PBEsol+D3 run on In4PAs3 (Pmn21), (100) surface, 10.7 Å film finished: electron affinity = 4.23 eV
AM05 run on (010)-oriented In2 Mn1 S6 Zr2 surface (C2/m, monoclinic), 10.9 Å slab (remark: not the ground state) finished: electron affinity = 4.21 eV
HSE06 hybrid DFT run on (100)-oriented Ag1 B1 O4 Zn2 surface (I-42m, tetragonal), 7.1 Å slab finished: electron affinity = 5.24 eV
HISS run on (001)-oriented Cs1 Ga1 Hg2 Se4 surface (I222, orthorhombic), 13.7 Å slab finished: electron affinity = 3.56 eV
HISS run on (010)-oriented Ga2 Se1 Te2 surface (Cc, monoclinic), 14.0 Å slab finished: electron affinity = 4.13 eV
sX-LDA run on (11-20)-oriented C3 Ca3 Se1 surface (P-6m2, hexagonal), 10.1 Å slab finished: electron affinity = 2.83 eV
HLE16 run on (11-20)-oriented Ag1 C2 Li1 surface (P-6m2, hexagonal), 3.8 Å slab finished: electron affinity = 3.51 eV
WC run on As1 Rh1 Ti1, slab cut parallel to the (110) plane, ca. 8 Å thick, in the ordered crystal's own setting finished: electron affinity = 3.82 eV
mBEEF run on (100)-oriented Ag1 O4 V1 Zn1 surface (I-4, tetragonal), 12.6 Å slab finished: electron affinity = 4.78 eV
r²SCAN+D3(BJ) run on (11-20)-oriented Mg1 N2 Zn2 surface (P-3m1, trigonal), 9.9 Å slab finished: electron affinity = 3.73 eV
TASK run on F2 O6 P2 Zr1, 2D slab finished: electron affinity = 2.64 eV
HSE06 hybrid DFT run on (010)-oriented Cd2 Mg1 S1 Te2 surface (Cm, monoclinic), 8.8 Å slab finished: electron affinity = 3.51 eV